Calculated properties

compound & system & theory & remark & result \\
\hline
amorphous In-Zn oxide (In:Zn = 1:5) & Zn atom (neighbours O at 1.92, 1.93, 1.99 and 2.00 Å; H at 2.12 Å; nearest metal Zn at 2.69 Å; 2.12 Å from the defect) at interstitial H (charge 0; as H on metal; nearest metals Zn at 1.7 Å, Zn at 1.8 Å, Zn at 2.1 Å, Zn at 3.0 Å and Zn at 3.1 Å) & LAK on r2SCAN geometries & a learned potential made the glass; the structure isn't a minimum in HSE06; this form is never the stable one in HSE06 & atomic s spin population ρ$_s$ in the PAW sphere -0.005 electrons; p spin population ρ$_p$ inside the atom's PAW sphere -0.005 electrons; d-projected spin population within the atomic PAW sphere 0.032 electrons \\
amorphous GaZnO_x (Ga/Zn = 2/1) & H atom (neighbours Ga at 1.73 Å (which has 3 O), Zn at 1.83 Å (3 O), Ga at 2.13 Å (4 O); nearest O at 2.46 and 2.62 Å; H at 1.77 Å) at an O vacancy holding two H (charge +1; as two H on metals; the missing O was bonded to 2 Ga and 1 Zn; nearest metals Zn at 1.8 Å, Ga at 1.9 Å, Ga at 2.2 Å, Ga at 3.0 Å and Ga at 3.3 Å) & r2SCAN & a learned potential made the glass; the structure isn't a minimum in HSE06; this form is never the stable one in HSE06 & atomic s spin population ρ$_s$ in the PAW sphere 0.118 electrons \\
In-Ga-Zn oxide (amorphous, 3:2:1 metal atomic ratio) & In atom (neighbours O at 2.08, 2.10, 2.17, 2.18 and 2.29 Å; nearest metal In at 3.20 Å; 2.25 Å from the defect) at an O vacancy (charge +1; the missing O was bonded to 3 In and 1 Ga; nearest metals Ga at 1.8 Å, In at 2.3 Å, In at 2.6 Å, In at 2.7 Å and In at 3.7 Å) & r2SCAN & a learned potential made the glass; this form is never the stable one in HSE06 & atomic s spin population ρ$_s$ in the PAW sphere 0.019 electrons; p spin population ρ$_p$ inside the atom's PAW sphere 0.014 electrons; d-projected spin population within the atomic PAW sphere 0.006 electrons \\
amorphous GaZnO_x (Ga/Zn = 1/2) & Zn atom (neighbours O at 1.90, 1.92 and 1.93 Å; nearest metal Zn at 2.94 Å; 2.36 Å from the defect) at an O vacancy (charge +1; the missing O was bonded to 4 Zn; nearest metals Zn at 1.8 Å, Zn at 2.4 Å, Zn at 2.5 Å, Zn at 2.5 Å and Ga at 3.2 Å) & r2SCAN & a learned potential made the glass; this form is never the stable one in HSE06 & atomic s spin population ρ$_s$ in the PAW sphere 0.007 electrons; p spin population ρ$_p$ inside the atom's PAW sphere 0.016 electrons; d-projected spin population within the atomic PAW sphere 0.015 electrons \\
amorphous InGaZnO$_4$ quenched at 3 K/ps & O atom (neighbours Zn at 2.03 Å (which has 4 O), Ga at 2.04 Å (5 O), In at 2.13 Å (4 O), Ga at 2.30 Å (4 O); 2.44 Å from the defect) at an O vacancy (charge +1; the missing O was bonded to 1 Ga and 2 Zn; nearest metals Ga at 1.5 Å, Zn at 2.0 Å, Zn at 2.0 Å, Ga at 2.9 Å and Ga at 3.0 Å) & r2SCAN & a learned potential made the glass; this form is never the stable one in HSE06 & atomic s spin population ρ$_s$ in the PAW sphere 0.009 electrons; p spin population ρ$_p$ inside the atom's PAW sphere 0.058 electrons \\
In-Ga-Zn oxide (amorphous, 1:3:2 metal atomic ratio) & O atom (neighbours Ga at 1.82 Å (which has 3 O), Ga at 1.93 Å (4 O), Zn at 2.11 Å (4 O); 1.92 Å from the defect) at an O vacancy (charge +1; the missing O was bonded to 3 Ga; nearest metals Ga at 1.7 Å, Ga at 1.8 Å, Ga at 1.9 Å, Zn at 3.5 Å and Zn at 3.5 Å) & r2SCAN & a learned potential made the glass; this form is never the stable one in HSE06 & atomic s spin population ρ$_s$ in the PAW sphere 0.007 electrons; p spin population ρ$_p$ inside the atom's PAW sphere 0.080 electrons \\
amorphous InZnO_x (In/Zn = 1/1) & In atom (neighbours O at 2.05, 2.06, 2.14, 2.23 and 2.25 Å; nearest metal Zn at 3.09 Å; 4.46 Å from the defect) at an O vacancy holding two H (charge +1; as two H on metals; the missing O was bonded to 2 In and 1 Zn; nearest metals Zn at 1.8 Å, In at 2.1 Å, In at 2.2 Å, In at 3.2 Å and In at 3.4 Å) & r2SCAN & a learned potential made the glass; the structure isn't a minimum in HSE06; this form is never the stable one in HSE06 & atomic s spin population ρ$_s$ in the PAW sphere -0.001 electrons; p spin population ρ$_p$ inside the atom's PAW sphere -0.001 electrons; d-projected spin population within the atomic PAW sphere 0.001 electrons \\
In-Ga-Zn oxide (amorphous, 3:1:1 metal atomic ratio) & In atom (neighbours O at 2.08, 2.13, 2.14 and 2.15 Å; nearest metal Ga at 3.08 Å; 1.92 Å from the defect) at an O vacancy (charge +1; the missing O was bonded to 4 In; nearest metals In at 1.9 Å, In at 2.1 Å, In at 2.3 Å, In at 2.8 Å and Zn at 3.8 Å) & LAK on r2SCAN geometries & a learned potential made the glass; the structure isn't a minimum in HSE06; this form is never the stable one in HSE06 & atomic s spin population ρ$_s$ in the PAW sphere 0.030 electrons; p spin population ρ$_p$ inside the atom's PAW sphere 0.032 electrons; d-projected spin population within the atomic PAW sphere 0.011 electrons \\
amorphous In-Ga-Zn oxide (In:Ga:Zn = 1:4:1) & H atom (neighbours Ga at 1.57 Å (which has 4 O); nearest O at 2.47 and 2.63 Å) at an O vacancy holding one H (charge 0; as H on metal; the missing O was bonded to 2 Ga; nearest metals Ga at 1.8 Å, Ga at 2.5 Å, Zn at 2.7 Å, Ga at 2.8 Å and Zn at 3.0 Å) & LAK on r2SCAN geometries & a learned potential made the glass; this form is never the stable one in HSE06 & atomic s spin population ρ$_s$ in the PAW sphere 0.002 electrons \\
In-Ga-Zn oxide (amorphous, 1:1:2 metal atomic ratio) & In atom (neighbours O at 2.06, 2.14, 2.16, 2.21 and 2.26 Å; nearest metal Zn at 3.03 Å; 2.11 Å from the defect) at an O vacancy (charge +1; the missing O was bonded to 1 In, 1 Ga and 2 Zn; nearest metals Zn at 1.8 Å, Zn at 2.1 Å, In at 2.1 Å, Ga at 2.4 Å and Zn at 3.5 Å) & LAK on r2SCAN geometries & a learned potential made the glass; it may ionize in a larger cell; this form is never the stable one in HSE06 & atomic s spin population ρ$_s$ in the PAW sphere 0.006 electrons; p spin population ρ$_p$ inside the atom's PAW sphere 0.003 electrons; d-projected spin population within the atomic PAW sphere 0.002 electrons \\
amorphous InZnO_x (In/Zn = 5/1) & In atom (neighbours O at 2.09, 2.11, 2.13, 2.13 and 2.16 Å; nearest metal In at 3.28 Å; 4.83 Å from the defect) at an O vacancy (charge +1; the missing O was bonded to 1 In and 2 Zn; nearest metals In at 1.7 Å, Zn at 2.1 Å, Zn at 2.7 Å, In at 3.6 Å and In at 3.6 Å) & HSE06 on r2SCAN geometries & a learned potential made the glass; this form is never the stable one in HSE06 & atomic s spin population ρ$_s$ in the PAW sphere 0.004 electrons; p spin population ρ$_p$ inside the atom's PAW sphere 0.003 electrons; d-projected spin population within the atomic PAW sphere 0.002 electrons \\
amorphous GaZnO_x (Ga/Zn = 1/5) & Zn atom (neighbours O at 1.93, 1.97 and 2.01 Å; nearest metal Zn at 2.93 Å; 1.97 Å from the defect) at an O vacancy (charge +1; the missing O was bonded to 2 Ga and 1 Zn; nearest metals Ga at 1.6 Å, Zn at 2.0 Å, Ga at 2.9 Å, Zn at 3.0 Å and Ga at 3.4 Å) & LAK on r2SCAN geometries & a learned potential made the glass; this form is never the stable one in HSE06 & atomic s spin population ρ$_s$ in the PAW sphere 0.009 electrons; p spin population ρ$_p$ inside the atom's PAW sphere 0.021 electrons; d-projected spin population within the atomic PAW sphere 0.015 electrons \\
amorphous form of Ga$_2$O$_3$ & Ga atom (neighbours O at 1.90, 1.94, 1.95, 1.97, 1.99 and 2.21 Å; nearest metal Ga at 2.94 Å; 4.88 Å from the defect) at an O vacancy (charge +1; the missing O was bonded to 3 Ga; nearest metals Ga at 1.9 Å, Ga at 2.0 Å, Ga at 2.2 Å, Ga at 3.1 Å and Ga at 3.3 Å) & r2SCAN & a learned potential made the glass; this form is never the stable one in HSE06 & atomic s spin population ρ$_s$ in the PAW sphere 0.003 electrons; p spin population ρ$_p$ inside the atom's PAW sphere 0.002 electrons; d-projected spin population within the atomic PAW sphere 0.001 electrons \\
In-Ga-Zn oxide (amorphous, 1:3:6 metal atomic ratio) & H atom (neighbours Zn at 1.71 Å (which has 4 O), Zn at 1.72 Å (4 O); nearest O at 2.43 and 2.46 Å) with the most spin in its sphere at interstitial H (charge 0; as H on metal; nearest metals Zn at 1.7 Å, Zn at 1.7 Å, Ga at 2.5 Å, Zn at 2.9 Å and In at 3.4 Å) & LAK on r2SCAN geometries & a learned potential made the glass; the structure isn't a minimum in HSE06; this form is never the stable one in HSE06 & atomic s spin population ρ$_s$ in the PAW sphere 0.186 electrons \\
amorphous In-Ga oxide (In:Ga = 1:5) & Ga atom (neighbours O at 1.81, 1.85, 1.85 and 1.94 Å; H at 2.18 Å; nearest metal Ga at 2.73 Å; 2.18 Å from the defect) at interstitial H (charge 0; as H on metal; nearest metals Ga at 2.2 Å, Ga at 2.9 Å, In at 3.1 Å, Ga at 3.3 Å and Ga at 3.3 Å) & HSE06 on r2SCAN geometries & a learned potential made the glass; the structure isn't a minimum in HSE06; this form is never the stable one in HSE06 & atomic s spin population ρ$_s$ in the PAW sphere -0.006 electrons; p spin population ρ$_p$ inside the atom's PAW sphere 0.001 electrons; d-projected spin population within the atomic PAW sphere 0.013 electrons \\
In-Ga-Zn oxide (amorphous, 1:2:1 metal atomic ratio) & Ga atom (neighbours O at 1.84, 1.87 and 1.95 Å; nearest metal Zn at 2.94 Å; 1.9 Å from the defect) with the most spin in its sphere at an O vacancy (charge +1; the missing O was bonded to 3 Ga; nearest metals Ga at 1.8 Å, Ga at 1.9 Å, Ga at 2.1 Å, Zn at 2.7 Å and Ga at 3.6 Å) & HSE06 on r2SCAN geometries & a learned potential made the glass; this form is never the stable one in HSE06 & atomic s spin population ρ$_s$ in the PAW sphere 0.143 electrons; p spin population ρ$_p$ inside the atom's PAW sphere 0.128 electrons; d-projected spin population within the atomic PAW sphere 0.009 electrons \\